| compound | system | functional | remark | result |
|---|---|---|---|---|
| Rh in place of one Ir atom in the top plane of the Ir(100) surface | - | r²SCAN+rVV10 on rescaled rev-vdW-DF2 geometries | the same calculation in rev-vdW-DF2 missed its lab check on pure metals; the real surface reconstructs, unlike this one | substitution energy E_sub (Rh on the Ir site, elemental solid reference states) -0.30 eV; segregation energy E_seg with respect to the same type of site at a depth of 3.8 Å (negative if this site is favoured) -0.20 eV |
| Nb in place of one Si atom 3.3 Å below the Ni/Si-terminated NiSi(010) surface | axes b < a < c | RPBE on rescaled rev-vdW-DF2 geometries | the same calculation in rev-vdW-DF2 missed its lab check on pure metals | substitution energy E_sub (Nb on the Si site, elemental solid reference states) 1.23 eV; segregation energy E_seg with respect to the same type of site at a depth of 5.0 Å (negative if this site is favoured) -0.62 eV |
| Ta in place of one N atom 4.8 Å below the N-terminated ε-TaN(10-11) surface | Ta relaxes off the site | r²SCAN+rVV10 on rescaled rev-vdW-DF2 geometries | the same calculation in rev-vdW-DF2 missed its lab check on pure metals; metastable, as a structure with a displaced host atom lies over 1 eV lower | E_sub(Ta_N), references solid Ta and gaseous NH3 − 3/2 H2 10.68 eV |
| Al/Ru-terminated RuAl(110) with one outermost Al atom replaced by Ta | - | rev-vdW-DF2 | this method missed its lab check on pure metals | substitution energy E_sub (Ta on the Al site, elemental solid reference states) 0.01 eV; segregation energy E_seg with respect to the same type of site at a depth of 4.2 Å (negative if this site is favoured) 0.47 eV |
| Ru(10-11) slab with a single W-for-Ru substitution at 2.3 Å depth | - | BEEF-vdW on rescaled rev-vdW-DF2 geometries | the same calculation in rev-vdW-DF2 missed its lab check on pure metals | substitution energy E_sub (W on the Ru site, elemental solid reference states) -0.52 eV; segregation energy E_seg with respect to the same type of site at a depth of 4.4 Å (negative if this site is favoured) -0.26 eV |
| Zr in place of one Al atom 2.4 Å below the Al(111) surface | - | BEEF-vdW on rescaled rev-vdW-DF2 geometries | the same calculation in rev-vdW-DF2 missed its lab check on pure metals | substitution energy E_sub (Zr on the Al site, elemental solid reference states) -1.08 eV; segregation energy E_seg with respect to the same type of site at a depth of 4.7 Å (negative if this site is favoured) 0.24 eV |
| ferromagnetic Co(0001) with one Co atom at a depth of 1.9 Å replaced by Ta | - | rev-vdW-DF2 | this method missed its lab check on pure metals | substitution energy ΔE_sub (Ta source: solid Ta, Co sink: bulk ferromagnetic Co) -0.05 eV; segregation energy E_seg with respect to the same type of site at a depth of 4.0 Å (negative if this site is favoured) -0.06 eV |
| Nb in place of one N atom in the top plane of the TiN(100) surface | Nb relaxes off the site | r²SCAN+rVV10 on rescaled rev-vdW-DF2 geometries | the same calculation in rev-vdW-DF2 missed its lab check on pure metals | E_sub(Nb_N), references solid Nb and gaseous NH3 − 3/2 H2 5.49 eV; segregation energy E_seg with respect to the same type of site at a depth of 4.3 Å (negative if this site is favoured) -5.81 eV |
| substitutional S at the Mo site 2.3 Å below the Mo/Si-terminated (110) surface of tetragonal MoSi2 | sulfur relaxes away from the ideal site | rev-vdW-DF2 | this method missed its lab check on pure metals | E_sub (S from H2S(g) − H2(g), Mo to Mo(s)) 3.37 eV; segregation energy E_seg with respect to the same type of site at a depth of 4.6 Å (negative if this site is favoured) -1.19 eV |
| substitutional Ge on the Ti site 1.3 Å below the Si-terminated C49-TiSi2(021) surface | a < c < b, Ge relaxes to an off-lattice position | r²SCAN+rVV10 on rescaled rev-vdW-DF2 geometries | the same calculation in rev-vdW-DF2 missed its lab check on pure metals; the real surface would probably be partly covered by its own adatoms; a host atom moved far off its site | substitution energy E_sub (Ge on the Ti site, elemental solid reference states) 2.89 eV |
| amorphous Ir45Ta55 with one Ta atom replaced by Be | mean of the per-site values | RPBE on r²SCAN geometries | not checked against measurements; a learned potential made the glass; only 2 sites gave a value | substitution energy relative to bulk Be and bulk Ta 0.08 eV |
| substitutional In on one Sc site 2.6 Å below the Sc-terminated ScSi(010) surface | b > a > c | RPBE on rescaled rev-vdW-DF2 geometries | the same calculation in rev-vdW-DF2 missed its lab check on pure metals; run without spin, though it may be magnetic | ΔE for host + InH3(g) → host with In in place of one Sc + 3/2 H2(g) + Sc(s) 1.06 eV; segregation energy E_seg with respect to the same type of site at a depth of 4.8 Å (negative if this site is favoured) -0.01 eV |
| one Pd atom filling a single Cu vacancy 1.0 Å beneath the Al-terminated (001) facet of CuAl2 (θ) | - | RPBE on rescaled rev-vdW-DF2 geometries | the same calculation in rev-vdW-DF2 missed its lab check on pure metals | substitution energy E_sub (Pd on the Cu site, elemental solid reference states) -1.38 eV; segregation energy E_seg with respect to the same type of site at a depth of 3.5 Å (negative if this site is favoured) -0.16 eV |
| amorphous Mo2C with one Mo atom replaced by K | mean of the per-site values | PBEsol on r²SCAN geometries | not checked against measurements; a learned potential made the glass | substitution energy relative to bulk K and bulk Mo 5.19 eV |
| Sc in place of one Rh atom 1.2 Å below the Rh(110) surface | - | BEEF-vdW on rescaled rev-vdW-DF2 geometries | the same calculation in rev-vdW-DF2 missed its lab check on pure metals | substitution energy E_sub (Sc on the Rh site, elemental solid reference states) -2.51 eV |
| one hafnium atom incorporated on the titanium sublattice of TiSi at 0.4 Å below the Si/Ti-terminated (210) face | lattice constants b < c < a | BEEF-vdW on rescaled rev-vdW-DF2 geometries | the same calculation in rev-vdW-DF2 missed its lab check on pure metals | substitution energy E_sub (Hf on the Ti site, elemental solid reference states) 0.15 eV; segregation energy E_seg with respect to the same type of site at a depth of 5.1 Å (negative if this site is favoured) 0.04 eV |